Simulation summary

crystal & space group & case & theory & remark & result \\
\hline
2H-AlN & - & Os(Al), charge +2, spin 1/2, about Cs symmetry, nucleus: N with 1 Os at 1.94 Å and 3 Al at 1.94 to 1.95 Å, 1.94 Å from the atom with the most spin & HSE & - & isotropic ¹⁴N hfcc -0.69 MHz; dipolar hyperfine coupling T of ¹⁴N (A∥ = A_iso + 2T) 1.62 MHz; spin-up minus spin-down electron count in the atom's Voronoi cell 0.018 electrons; spin-up minus spin-down p occupation in the atom's PAW sphere 0.006 electrons \\
beta-Si3N4 & P6_3/m, no. 176 & nearest-neighbor Hf(Si)–Si(N) pair, charge 0, spin 1/2, on the N site with 3 Si at a mean 1.74 Å, about C1 symmetry, nucleus: N with 3 Si at 1.71 to 1.72 Å, 3.87 Å from the atom with the most spin & r²SCAN on HSE06 geometries & in a test radical the isotropic part was over 25% off the all-electron value & isotropic ¹⁴N hfcc 13.9 MHz; dipolar hyperfine coupling T of ¹⁴N (A∥ = A_iso + 2T) 1.28 MHz \\